First-principles data

DFT-r2SCAN run on LaGa3O3 (space group #1) finished: density = 6.62 g/cm³, energy above competing phases = 61 meV/atom, cohesive energy = 5.05 eV/atom, states at Fermi level = 0.07 per eV per atom